Simulation summary

We ran DFT-r2SCAN on La4Pd5Pt2 in P2/m and found that its interband ε2 at 3 eV is 15 and its interband ε2 at 5 eV is 9.4.
We ran DFT-r2SCAN on Ga1 Sc1 Zr1 in I4mm and found that its interband ε2 at 0.5 eV is 58, its interband ε2 at 0.75 eV is 46, its interband ε2 at 1 eV is 33, its interband ε2 at 1.25 eV is 23, its interband ε2 at 1.5 eV is 22 and its interband ε2 at 2 eV is 19.
When Au1 Ca3 Pd2 in P4/mmm is calculated with DFT-r2SCAN, the interband ε2 at 0.5 eV is 16, the interband ε2 at 0.75 eV is 39, the interband ε2 at 1 eV is 52, the interband ε2 at 1.25 eV is 36, the interband ε2 at 1.5 eV is 15 and the interband ε2 at 2 eV is 6.2.
When Ti3NbC4 in Cmmm is calculated with DFT-r2SCAN, the interband ε2 at 0.5 eV is 8.5, the interband ε2 at 0.75 eV is 7.0, the interband ε2 at 1 eV is 7.7, the interband ε2 at 1.25 eV is 7.9, the interband ε2 at 1.5 eV is 8.6 and the interband ε2 at 2 eV is 14.
When Cu2 Ga1 Se3 in Imm2 is calculated with DFT-r2SCAN, the interband ε2 at 3 eV is 3.7 and the interband ε2 at 5 eV is 8.1.
We ran DFT-r2SCAN on La2 Pt8 Sn1 in Amm2 and found that its interband ε2 at 3 eV is 13 and its interband ε2 at 5 eV is 6.9.
We ran r2SCAN+rVV10 on CeAgSb2 in P4/nmm and found that its interband ε2 at 0.5 eV is 44, its interband ε2 at 0.75 eV is 20, its interband ε2 at 1 eV is 17, its interband ε2 at 1.25 eV is 16, its interband ε2 at 1.5 eV is 16 and its interband ε2 at 2 eV is 17.
When Au1 Pt1 Zn2 in Cmmm is calculated with DFT-r2SCAN, the interband ε2 at 0.5 eV is 33, the interband ε2 at 0.75 eV is 44, the interband ε2 at 1 eV is 43, the interband ε2 at 1.25 eV is 23, the interband ε2 at 1.5 eV is 14 and the interband ε2 at 2 eV is 9.9.
When As2 Pd5 Sr2 in P4/mmm is calculated with DFT-r2SCAN, the interband ε2 at 3 eV is 9.0 and the interband ε2 at 5 eV is 4.8.
We ran DFT-r2SCAN on Ga1 Mn5 S8 in F-43m and found that its interband ε2 at 3 eV is 7.8 and its interband ε2 at 5 eV is 7.3.
When Ir3 Mg2 Sn1 in Cmmm is calculated with DFT-r2SCAN, the interband ε2 at 0.5 eV is 31, the interband ε2 at 0.75 eV is 22, the interband ε2 at 1 eV is 17, the interband ε2 at 1.25 eV is 15, the interband ε2 at 1.5 eV is 18 and the interband ε2 at 2 eV is 17.
We ran DFT-r2SCAN on Al5 Ni6 Zn1 in Cmmm and found that its interband ε2 at 0.5 eV is 11, its interband ε2 at 0.75 eV is 3.6, its interband ε2 at 1 eV is 3.0, its interband ε2 at 1.25 eV is 4.9, its interband ε2 at 1.5 eV is 5.4 and its interband ε2 at 2 eV is 6.9.
We ran DFT-r2SCAN on Ta2VB6 in P6/mmm and found that its interband ε2 at 0.5 eV is 174, its interband ε2 at 0.75 eV is 70, its interband ε2 at 1 eV is 44, its interband ε2 at 1.25 eV is 31, its interband ε2 at 1.5 eV is 24 and its interband ε2 at 2 eV is 16.
When Pd14 Sb1 Y1 in P4/mmm is calculated with DFT-r2SCAN, the interband ε2 at 3 eV is 11 and the interband ε2 at 5 eV is 6.1.
When In1 Pt1 Sb1 in F-43m is calculated with DFT-r2SCAN, the interband ε2 at 3 eV is 19 and the interband ε2 at 5 eV is 7.6.
When ordered Sr0.5Ca0.5Pd in P4/mmm is calculated with DFT-r2SCAN, the interband ε2 at 0.5 eV is 26, the interband ε2 at 0.75 eV is 36, the interband ε2 at 1 eV is 42, the interband ε2 at 1.25 eV is 34, the interband ε2 at 1.5 eV is 25 and the interband ε2 at 2 eV is 11.
When Co1 Cu7 in Fm-3m is calculated with DFT-r2SCAN, the interband ε2 at 0.5 eV is 151, the interband ε2 at 0.75 eV is 70, the interband ε2 at 1 eV is 36, the interband ε2 at 1.25 eV is 30, the interband ε2 at 1.5 eV is 18 and the interband ε2 at 2 eV is 12.
We ran DFT-r2SCAN on Mg3 Pt1 Rh2 in P4/mmm and found that its interband ε2 at 3 eV is 7.8 and its interband ε2 at 5 eV is 5.1.
We ran DFT-r2SCAN on Ba1 Ca1 In4 Rh2 in Amm2 and found that its interband ε2 at 0.5 eV is 47, its interband ε2 at 0.75 eV is 32, its interband ε2 at 1 eV is 28, its interband ε2 at 1.25 eV is 26, its interband ε2 at 1.5 eV is 21 and its interband ε2 at 2 eV is 13.
When Ag1 Cu4 Sc1 in F-43m is calculated with DFT-r2SCAN, the interband ε2 at 0.5 eV is 137, the interband ε2 at 0.75 eV is 40, the interband ε2 at 1 eV is 14, the interband ε2 at 1.25 eV is 12, the interband ε2 at 1.5 eV is 23 and the interband ε2 at 2 eV is 19.
We ran DFT-r2SCAN on Nb2 Ta4 W5 in P-1 and found that its interband ε2 at 0.5 eV is 59, its interband ε2 at 0.75 eV is 31, its interband ε2 at 1 eV is 23, its interband ε2 at 1.25 eV is 20, its interband ε2 at 1.5 eV is 21 and its interband ε2 at 2 eV is 21.
When B1 Ni2 Rh1 Sc1 in P4/mmm is calculated with DFT-r2SCAN, the interband ε2 at 0.5 eV is 30, the interband ε2 at 0.75 eV is 19, the interband ε2 at 1 eV is 19, the interband ε2 at 1.25 eV is 25, the interband ε2 at 1.5 eV is 22 and the interband ε2 at 2 eV is 26.
When Al5 Hf1 Pd2 in I4/mmm is calculated with DFT-r2SCAN, the interband ε2 at 0.5 eV is 23, the interband ε2 at 0.75 eV is 20, the interband ε2 at 1 eV is 29, the interband ε2 at 1.25 eV is 31, the interband ε2 at 1.5 eV is 32 and the interband ε2 at 2 eV is 27.
When Cr1 Fe3 Zr2 in P63/mmc is calculated with DFT-r2SCAN, the interband ε2 at 0.5 eV is 88, the interband ε2 at 0.75 eV is 60, the interband ε2 at 1 eV is 55, the interband ε2 at 1.25 eV is 48, the interband ε2 at 1.5 eV is 35 and the interband ε2 at 2 eV is 26.